{"compound": "GaSnSe", "space_group": "R-3m", "method": "r2SCAN+rVV10", "average QTAIM charge of Ga [e]": 0.76, "average QTAIM charge of Sn [e]": -0.03, "average QTAIM charge of Se [e]": -0.73}
{"compound": "orthorhombic Sc₃O₂N", "space_group": "Immm", "method": "r²SCAN", "average QTAIM charge of Sc [e]": 1.72, "average QTAIM charge of O [e]": -1.55, "average QTAIM charge of N [e]": -2.04}
{"compound": "tetragonal CuAl₃As₂Se₂", "space_group": "P4̄m2", "method": "r²SCAN", "average QTAIM charge of Cu [e]": 0.41, "average QTAIM charge of Al [e]": 2.13, "average QTAIM charge of As [e]": -2.09, "average QTAIM charge of Se [e]": -1.30}
{"compound": "tetragonal Mg₂PtIn₈", "space_group": "P4/mmm", "method": "r²SCAN", "average QTAIM charge of Mg [e]": 1.43, "average QTAIM charge of Pt [e]": -1.27, "average QTAIM charge of In [e]": -0.20}
{"compound": "monoclinic Co₆(P₃O₁₀)(P₂O₇)₂", "space_group": "P2₁/m", "method": "r2SCAN+U", "average QTAIM charge of Co [e]": 1.57, "average QTAIM charge of P [e]": 3.89, "average QTAIM charge of O [e]": -1.53}
{"compound": "SrCaGe4", "space_group": "F-43m", "method": "r²SCAN", "average QTAIM charge of Sr [e]": 1.34, "average QTAIM charge of Ca [e]": 1.36, "average QTAIM charge of Ge [e]": -0.68}
{"compound": "tetragonal Sr₂IrPt₃Ge₄", "space_group": "P4̄m2", "method": "r²SCAN", "average QTAIM charge of Sr [e]": 1.42, "average QTAIM charge of Ir [e]": -0.76, "average QTAIM charge of Pt [e]": -1.11, "average QTAIM charge of Ge [e]": 0.31}
{"compound": "monoclinic C₈H₁₇N₃O₄S₂", "space_group": "P2₁", "method": "r2SCAN+rVV10", "average QTAIM charge of C [e]": 0.26, "average QTAIM charge of H [e]": 0.09, "average QTAIM charge of O [e]": -1.41, "average QTAIM charge of N [e]": -1.48, "average QTAIM charge of S [e]": 3.18}